According to rev-vdW-DF2, the loss of Cl from the adsorbed amidinate complex Al(Me-amd)Cl to form Al(Me-amd)* + Cl* on RuAl(110) with a mixed Al–Ru top layer (Me-amd: N,N'-dimethylacetamidinate) (remark: this method missed its lab check) has an Ea from the adsorbed reactant of 0.16 eV.

At the optB88-vdW//rev-vdW-DF2 level, CH3CH2I* dissociation to CH2CH2I* + H* on CH2CHCH2/Ru(0001) with 2.9 CH2CHCH2 species/nm² (1.02 nm² cell) (remark: the same calculation in rev-vdW-DF2 missed its lab check on clean surfaces' barriers) shows an Ea from the adsorbed reactant of 1.07 eV.

According to rev-vdW-DF2, the reaction Al(acac)Cl* → Al(acac)* + Cl* on Al-terminated Ni2Al3(10-11) (acac: acetylacetonate) (remark: this method missed its lab check; the saddle has no imaginary mode on a rigid slab) has an Ea from the adsorbed reactant of 0.61 eV.

According to optB88-vdW//rev-vdW-DF2, the reaction NiCp(NO)* → Ni(Cp)* + NO* on Al/Ni-terminated NiAl(110) precovered with 22.4 Ni per nm² (0.94 nm² cell) (remark: the same calculation in rev-vdW-DF2 missed its lab check on clean surfaces' barriers; the surface itself rearranges; the layer rearranges into a higher form than its reference, and a lower one may exist; an adsorbed state may be short-lived) has an Ea from the adsorbed reactant of 0.46 eV.